Calculated properties

Compound	Space group	System	Functional	Remark	Result
Bi at the coincidence interface of Mo(110) with Al-terminated α-Al2O3(0001)	-	one solute atom per 0.77 nm², matched at 11:4 surface cells, rotated by 7.1°, Al2O3 strained by 2.4% and -3.9%	GGA-PBEsol	the same calculation in r2SCAN missed its lab check; an idealized interface, with no sites tried inside the Al2O3; the cell's two interfaces act on each other across the thin layer	Rice-Wang change in work of separation per solute atom, solute on the Mo fracture surface (negative if embrittling) -3.11 eV
Sc-V co-doped m-HfO2 (P21/c), 9.38 cat% Sc and 9.38 cat% V	-	zero stress, one Hf26Sc3V3O64 special quasirandom structure (SQS)	HSE06 on r2SCAN+rVV10 geometries	not checked against measurements	energy of the highest filled state with respect to the polar Pca2_1 phase's, with the anions as the alignment reference 0.06 eV; CBM relative to the polar Pca21 phase's CBM, anion-aligned 0.28 eV
missing O atom with F added, near the boundary of amorphous HfO2 on amorphous SiO2	-	within non-crystalline HfO2, 1.2 Å from interface no. 1	HSE	one site in one model; a nearby site is lower; a lower state of another sort isn't counted; a lower structure may be missing; includes a wider rearrangement of the stack; not checked against measurements	F binding energy relative to interstitial F 4.7 Å into a-HfO2, positive if bound, E_F at the VBM of a-HfO2 1.99 eV
gallium zinc oxide (amorphous, 5 Ga per 1 Zn)	-	O atom (bonded to 3 Ga; 3.42 Å from the defect) at an O vacancy (charge +2; the missing O was bonded to 3 Ga; nearest metals Ga at 2.0 Å, Ga at 2.2 Å, Ga at 2.2 Å, Ga at 3.1 Å and Ga at 3.6 Å)	r²SCAN	such values missed their lab check; a learned potential made the glass	NQCC C_Q for ¹⁷O 4.83 MHz; η_Q 0.19
SiH3SiH2SiH2/Si-terminated Mo3Si(110) with an Cl precoverage of 8.9 nm⁻²	-	A = 1.35 nm²	rev-vdW-DF2	the surface itself rearranges; the layer rearranges into a higher form than its reference, and a lower one may exist; an adsorbed state may be short-lived	shortest bond from adsorbate Si to surface Si 2.33 Å; d_min(Si–Mo), adsorbate Si to surface Mo 2.60 Å; d_min(H–Mo), adsorbate H to surface Mo 1.80 Å; d_max(Si-H) within the adsorbate 1.69 Å; maximum Si-Si bond length within the adsorbate 2.36 Å
the gas-phase oxidative addition RhCl3 + HBr → RhHBrCl3	-	-	transition-state theory with Eckart tunneling on CCSD(T)//ωB97X-D3(BJ)	the same calculation in ωB97M-V missed its lab check on rates; a ground state's spin is unsure; needs a change of spin, so may be far slower; may be far slower at low pressure; a path in another spin may be far faster; its basis overbinds saddles with such heavy atoms, so the barrier is probably too low	decadic logarithm of the infinite-pressure rate coefficient in cm³ s⁻¹ molecule⁻¹ for the triplet route at 100 °C -21.9; decadic logarithm of the infinite-pressure rate coefficient in cm³ s⁻¹ molecule⁻¹ for the triplet route at 200 °C -19.9; decadic logarithm of the infinite-pressure rate coefficient in cm³ s⁻¹ molecule⁻¹ for the triplet route at 300 °C -18.5; decadic logarithm of the infinite-pressure rate coefficient in cm³ s⁻¹ molecule⁻¹ for the triplet route at 400 °C -17.5
amorphous Ga-Zn oxide (Ga:Zn = 1:2)	-	O atom (bonded to 1 Ga and 2 Zn; 3.91 Å from the defect) at an O vacancy (charge 0; the missing O was bonded to 1 Ga and 3 Zn; nearest metals Ga at 1.4 Å, Zn at 2.0 Å, Zn at 2.4 Å, Zn at 2.5 Å and Ga at 3.4 Å)	LAK on r2SCAN geometries	such values missed their lab check; a learned potential made the glass; includes a lasting rearrangement of the glass	NQCC C_Q for ¹⁷O 4.96 MHz
indium gallium oxide (amorphous, 1 In per 5 Ga)	-	60 Ga atoms, quenched, defect-free, sample ID 3	r2SCAN with semicore states	such values missed their lab check; a learned potential made the glass	overall mean magnitude of the ⁷¹Ga NMR quadrupolar coupling C_Q 18.6 MHz; mean abs(C_Q) of ⁷¹Ga (39 sites, Ga–O CN = 4) 18.6 MHz; mean abs(C_Q) of ⁷¹Ga (20 sites, Ga–O CN = 5) 18.6 MHz
fluorinated anatase TiO2(101), with 5.2 terminal F and 5.2 bridging F per nm²	-	recoil ejection of F from the surface, primary knock-on atom F in the topmost position, 1 F–Ti bond to the slab, directed along the normal toward vacuum, 1.16 nm² cell, 0 K	RPBE on r2SCAN geometries	not checked against measurements	neutral F removal energy at frozen geometry 5.27 eV
HfZrO4	P-1	Br at the O position, at the 2i position of the ordered alloy, a site surrounded by 1 Hf, 2 Zr and 1 O atoms at 2.20 Å on average	HSE	a further charge may be stable; this method missed its lab check	highest stable charge state 3 e
a-Ta2O5 functionalized with OH at 4.7 groups/nm²	-	Cl atom (in AlCl2; bonded to Al) of the adsorbed product of the step O-H* + AlCl3 → O-AlCl2* + HCl, adsorbed at an areal density of 0.79/nm²	r2SCAN on r2SCAN+rVV10 geometries	one small patch, and a learned potential made the glass; the surface is metastable, as it has a lower form; the product may have lower forms	ground-state Bader charge of Cl -0.82 e; Bader charge of Cl with the core hole (hole charge included) 0.03 e; number of electrons gained by the adsorbate on core-hole formation from Bader analysis, which overestimates the charge transfer 0.12
hydroxylated bixbyite In2O3(111), with 3.4 bridging OH per nm²	-	reaction O-In(NMe2)2* + H2O → O-In(NMe2)(OH)* + HNMe2 (co-reactant's ligand exchange; following O-H* + In(NMe2)3 → O-In(NMe2)2* + HNMe2; the grafted In is bonded to two O of the surface), 1.78 nm² cell	RPBE//r2SCAN+rVV10	not checked against measurements	adsorption energy of the reactant before it reacts (negative values mean binding) -0.65 eV; reaction energy from separated reactants to separated products -0.41 eV; reaction energy for the lowest-energy site found, between separated reactants and separated products -0.40 eV; E_rxn with the gaseous product still adsorbed, relative to the separated reactants -0.35 eV; energy required to desorb the gaseous product -0.06 eV
Al2Sc	Fd-3m	free-standing 1.07 nm thick (100) film, 11 atomic layers, both faces Al-terminated, 300 K, current along the more conductive in-plane <110> axis	RPBE on rescaled r2SCAN geometries	not checked against measurements	ballistic conductance per unit width G/W 5.09 G₀/nm; ballistic Landauer conductance per cross-sectional area G/A 0.364 ×10¹⁵ S/m²; conductance per unit cross section relative to bulk in the ballistic limit 0.683; conductivity ratio σ/σ_bulk assuming equal, constant relaxation times 0.419
hexagonal La2O3	-	La-site vacancy neighboring Hf at the La position, charge +1, spin 1/2, about C1 symmetry, nucleus: Hf with 6 O at 2.09 to 2.17 Å, part of the defect, 3.99 Å from the atom with the most spin	HSE	a lower, rearranged state exists; the isotropic part lacks core polarization	¹⁷⁷Hf isotropic hyperfine parameter a_iso -0.34 MHz; axial part (A∥ − A_iso)/2 of the ¹⁷⁷Hf hyperfine tensor 0.04 MHz
gaseous NbMe4	-	name: tetramethylniobium	binary-encounter-Bethe (BEB) theory on G0W0 levels//ωB97X-D3(BJ)	not checked against measurements	electron-impact ionization rate constant (Maxwellian EEDF, T_e = 2 eV) 1e-15 m³/s; electron-impact ionization rate constant (Maxwellian EEDF, T_e = 3 eV) 6.4e-15 m³/s; electron-impact ionization rate constant (Maxwellian EEDF, T_e = 5 eV) 3.4e-14 m³/s; electron-impact ionization rate constant (Maxwellian EEDF, T_e = 10 eV) 1.6e-13 m³/s
wurtzite GaN	P6_3mc	N self-interstitial neighboring In at the Ga position, μ_tot(q = +1) = 2 μB, μ_tot(q = 0) = 1 μB, q = 0 in a metastable atomic configuration	r²SCAN	the pair isn't bound at some charges; from an extrapolated curve; such barriers missed their lab check, and real ones can be far lower	classical activation energy for hole capture at charge 0, from the CC diagram 0.07 eV
α-cristobalite SiO2(101) with 4.9 single silanols per nm²	-	reaction O-SiH2I* + O → O-SiHI* + OH (hydrogen abstraction by a radical; following O-H* + SiH2I2 → O-SiH2I* + HI; the grafted Si is bonded to one O of the surface), 1.63 nm² cell	r2SCAN+rVV10	not checked against measurements; a spin crossing wasn't calculated; a structure isn't fully relaxed; no saddle was found	overall ΔE‡ including the desorption step (greatest rise from any state to any that follows it) 0.44 eV
a single Sn adatom at a B step (with a triangular microfacet) of Rh(111)	-	-	transition-state theory on PBEsol	the same calculation in r2SCAN+rVV10 missed its lab check on barriers	k_edge per path for hopping along the step foot (T = 25 °C) 20000 s⁻¹; k_edge per path for hopping along the step foot (T = 100 °C) 790000 s⁻¹; k_edge per path for hopping along the step foot (T = 250 °C) 5.1e+07 s⁻¹; k_edge per path for hopping along the step foot (T = 400 °C) 5.2e+08 s⁻¹
Ge-doped AlAs (F-43m, 6.8×10²⁰ cm⁻³, 3.12% of As sites substituted)	-	neutral dopants arranged periodically, fixed undoped r2SCAN cell, without spin-orbit interaction	LAK on r2SCAN geometries	not checked against measurements	free-hole density normalized to the dopant density (p/N_dop) 1
Ni(111) whose terrace holds 1.2 I atoms per nm²	-	etch step *Ni + *I → NiI(g) (the Ni is an adatom, and takes I from the terrace), cell area 0.83 nm²	transition-state theory on RPBE//r2SCAN+rVV10	not checked against measurements; the products lie above the transition state	log10 of the rate constant for crossing the barrier (in s⁻¹) at 25 °C 10.5; log10 of the rate constant for crossing the barrier (in s⁻¹) at 250 °C 11.4; log10 of the rate constant for crossing the barrier (in s⁻¹) at 600 °C 11.8
amorphous In-Ga-Zn oxide (In:Ga:Zn = 1:3:6)	-	O atom (bonded to 1 Ga and 2 Zn; to 1 Ga and 3 Zn without the defect; 2.49 Å from the defect) at an O vacancy (charge +2; the missing O was bonded to 1 In, 1 Ga and 2 Zn; nearest metals Ga at 2.2 Å, Zn at 2.2 Å, Zn at 2.3 Å, In at 2.5 Å and Zn at 2.9 Å)	HSE06 on r2SCAN geometries	such values missed their lab check; a learned potential made the glass	NQCC C_Q for ¹⁷O 4.24 MHz
the reaction COH* → CO* + H* on Si-terminated HfSi(210) (axes b < c < a)	-	-	RPBE//rev-vdW-DF2	-	forward activation barrier from the adsorbed reactant 0.62 eV
non-crystalline Al2SiO5	-	one Kr atom, static, min.-energy site, 1 cell, d(center–nearest atom) = 2.55 Å in pristine glass, min. contact d(Kr···O) = 2.76 Å	r2SCAN+rVV10	a learned potential made the glass; bonds of the glass change; counted from a lower form of the glass	harmonic wavenumber ν̃ of the highest-frequency guest mode in a rigid glass matrix 180 1/cm; 2nd highest harmonic frequency of the guest (host atoms fixed) 120 1/cm; rigid-host harmonic frequency ω of guest mode 3 (in descending order of frequency) 110 1/cm
clean (-111)-oriented monoclinic HfO2 surface	-	C atom (bonded to H and 2 C; one of 4 alike) of intact adsorbed MgCp2, adsorbed at an areal density of 0.76/nm²	r2SCAN ΔSCF on r2SCAN+rVV10 geometries	its lab check passed, but had no case like this; partly dissociated, with a bond stretched by over 18%	BE(C 1s) relative to E_vac of the surface prior to adsorption (single-line experimental calibration) 289.16 eV